{"compound": "rhombohedral ordered Ga0.4Al0.6", "space_group": "R-3m", "system": "Zn(Al) (next to 6 Al and 6 Ga), on 1 of 21 sublattice sites", "method": "HSE", "remark": "doubtful", "N(E) within ~0.4 eV of E_F [states/eV per atom]": 0.316}
{"compound": "orthorhombic titanium cobalt arsenide (TiCoAs)", "space_group": "Pnma", "system": "vanadium on the Ti site, on 1 of 8 sublattice sites", "method": "GGA-PBEsol", "N(E) within ~0.4 eV of E_F [states/eV per atom]": 0.626, "DOS spin polarization near E_F [%]": 2.57, "net magnetic moment of the simulation cell (spin only) [μ_B]": 0.400, "largest local magnetic moment (spin contribution) [μ_B]": 0.352}
{"compound": "tetragonal yttrium rhodium germanide (YRh4Ge2)", "space_group": "P42/mnm", "system": "Ru(Rh), on 1 of 16 sublattice sites", "method": "GGA-PBEsol", "N(E) within ~0.4 eV of E_F [states/eV per atom]": 0.685}
{"compound": "tetragonal Hf-Ir-Al compound HfIrAl5", "space_group": "P4/mmm", "method": "DFT-LDA", "N(E) within ~0.4 eV of E_F [states/eV per atom]": 0.346}
{"compound": "monoclinic Sc-Au-In compound Sc4Au3In", "space_group": "C2/m", "method": "GGA-PBEsol", "N(E) within ~0.4 eV of E_F [states/eV per atom]": 0.864}
{"compound": "cubic zirconium aluminum oxide (Zr3Al2O)", "space_group": "P4132", "method": "GGA-PBEsol", "N(E) within ~0.4 eV of E_F [states/eV per atom]": 0.509, "shear modulus (VRH average) [GPa]": 90.06, "polycrystalline Young's modulus (Hill) [GPa]": 223.9, "elastic stiffness coefficient c11 [GPa]": 265.9, "elastic stiffness coefficient c12 [GPa]": 84.82, "elastic stiffness coefficient c44 [GPa]": 89.75}
{"compound": "hexagonal Ta-Co-Al compound Ta2CoAl3", "space_group": "P63/mmc", "system": "O(i)×, supercell of 36 atoms", "method": "r²SCAN+rVV10", "N(E) within ~0.4 eV of E_F [states/eV per atom]": 0.602}
{"compound": "trigonal ordered TiMoS3.5Te0.5", "space_group": "P3m1", "system": "Va(S)× (site 4 of 7), supercell of 36 atoms", "method": "r²SCAN+D3(BJ)-ATM", "N(E) within ~0.4 eV of E_F [states/eV per atom]": 0.371, "DOS spin polarization near E_F [%]": 20.54, "largest local magnetic moment (spin contribution) [μ_B]": 0.519}
{"compound": "B2 ruthenium monosilicide", "system": "Cu(Si), on 1 of 16 sublattice sites", "method": "r²SCAN", "N(E) within ~0.4 eV of E_F [states/eV per atom]": 0.216}
{"compound": "orthorhombic Sr-Ir-Au-In compound Sr2IrAuIn4", "space_group": "Amm2", "system": "Va(Au)×, supercell of 32 atoms", "method": "optPBE-vdW", "N(E) within ~0.4 eV of E_F [states/eV per atom]": 0.513}
{"compound": "monoclinic B4 In1 Sb5", "space_group": "Cm", "system": "Va(Sb)× (next to 2 B), supercell of 30 atoms", "method": "GGA-PBEsol", "N(E) within ~0.4 eV of E_F [states/eV per atom]": 0.141}
{"compound": "monoclinic Pt-Cu-In compound Pt3Cu2In", "space_group": "C2/m", "method": "HSE", "N(E) within ~0.4 eV of E_F [states/eV per atom]": 0.263}
{"compound": "orthorhombic Nb-Mo-Al compound Nb12MoAl3", "space_group": "Pmmm", "method": "HSE", "N(E) within ~0.4 eV of E_F [states/eV per atom]": 0.751}
{"compound": "cubic Hf-Rh-Pd-Sn compound HfRhPdSn", "space_group": "F-43m", "method": "r²SCAN+rVV10+SOC", "N(E) within ~0.4 eV of E_F [states/eV per atom]": 0.536}
{"compound": "tetragonal Mg-Hf-Al compound MgHfAl2", "space_group": "P4/mmm", "system": "Cu(Mg), on 1 of 8 sublattice sites", "method": "OFR2", "N(E) within ~0.4 eV of E_F [states/eV per atom]": 0.311}
{"compound": "orthorhombic Nb-W-Mo compound NbW6Mo", "space_group": "Cmmm", "system": "Hf(Nb), on 1 of 4 sublattice sites", "method": "HSE", "N(E) within ~0.4 eV of E_F [states/eV per atom]": 0.320}
{"compound": "Ba2PtCu", "space_group": "R3m", "system": "K substituting for Ba (site 1 of 2), 1 in 14", "method": "GGA-PBEsol", "N(E) within ~0.4 eV of E_F [states/eV per atom]": 0.704}
{"compound": "Ti2NbRu6Al3", "space_group": "P-3m1", "system": "Ta substituting for Nb, 1 in 4", "method": "r²SCAN", "N(E) within ~0.4 eV of E_F [states/eV per atom]": 0.687}
{"compound": "hexagonal Bi1 P1 Sc2", "space_group": "P63/mmc", "system": "Sb(Bi), on 1 of 8 sublattice sites", "method": "DFT-LDA", "N(E) within ~0.4 eV of E_F [states/eV per atom]": 0.503}
{"compound": "triclinic titanium molybdenum chromium nitride (TiMo6CrN8)", "space_group": "P-1", "system": "Va(Mo)× (site 1 of 3), supercell of 32 atoms", "method": "HSE", "N(E) within ~0.4 eV of E_F [states/eV per atom]": 0.255, "DOS spin polarization near E_F [%]": -14.34, "net magnetic moment of the simulation cell (spin only) [μ_B]": 4.147, "largest local magnetic moment (spin contribution) [μ_B]": 2.413}
{"compound": "rhombohedral Cu-Al compound Cu4Al3", "space_group": "R-3", "method": "revTPSS", "N(E) within ~0.4 eV of E_F [states/eV per atom]": 0.194}
{"compound": "triclinic Nb9 Se2 Te16", "space_group": "P1", "system": "short dopant–dopant distance", "method": "r²SCAN", "N(E) within ~0.4 eV of E_F [states/eV per atom]": 0.432, "energy change ΔE on forming the pair from isolated defects [eV]": -0.076}
{"compound": "orthorhombic Hf-Pt-Ga compound Hf4PtGa3", "space_group": "Pmm2", "method": "MS-B86bl", "N(E) within ~0.4 eV of E_F [states/eV per atom]": 0.565}
{"compound": "tetragonal V-Ir-Zn compound V2Ir3Zn", "space_group": "P4/mmm", "method": "r²SCAN+D3(BJ)", "N(E) within ~0.4 eV of E_F [states/eV per atom]": 0.794}
{"compound": "triclinic Au-Cu-Sn compound AuCuSn2", "space_group": "P1", "method": "WC", "N(E) within ~0.4 eV of E_F [states/eV per atom]": 0.371}
{"compound": "cubic Pr-Ni-Cd compound PrNi4Cd", "space_group": "F-43m", "system": "Ga(Cd), on 1 of 4 sublattice sites", "method": "BEEF-vdW", "N(E) within ~0.4 eV of E_F [states/eV per atom]": 2.754, "net magnetic moment of the simulation cell (spin only) [μ_B]": 0.003, "largest local magnetic moment (spin contribution) [μ_B]": 0.001}
{"compound": "tetragonal Mg-Pd-Ag compound MgPd2Ag", "space_group": "P4/mmm", "method": "rev-vdW-DF2", "remark": "doubtful: the average over energy may be far from the value at the Fermi level itself, and can even change the other way", "N(E) within ~0.4 eV of E_F [states/eV per atom]": 0.367}
{"compound": "monoclinic C2 Hf8 N3", "space_group": "C2/m", "system": "Va(N)× (site 1 of 2), supercell of 26 atoms", "method": "HSE", "N(E) within ~0.4 eV of E_F [states/eV per atom]": 0.367}
{"compound": "tetragonal zirconium tantalum carbide (ZrTa3C4)", "space_group": "I4/mmm", "system": "Zr(Ta)× (site 2 of 2), supercell of 40 atoms", "method": "GGA-PBEsol", "N(E) within ~0.4 eV of E_F [states/eV per atom]": 0.286}
{"compound": "trigonal lithium magnesium nickel hydride (Li2MgNi3H9)", "space_group": "P-3m1", "method": "WC", "N(E) within ~0.4 eV of E_F [states/eV per atom]": 0.135}
{"compound": "D024 TiPt3", "system": "Mo(Ti) (site 1 of 2), on 1 of 8 sublattice sites", "method": "WC", "N(E) within ~0.4 eV of E_F [states/eV per atom]": 0.623}
{"compound": "CaLa2Ag2Al7", "space_group": "R3m", "method": "r²SCAN", "N(E) within ~0.4 eV of E_F [states/eV per atom]": 0.402, "enthalpy of mixing ΔH_mix from the R-3m end members Ca3Ag2Al7 and La3Ag2Al7 [meV/atom]": 4.297}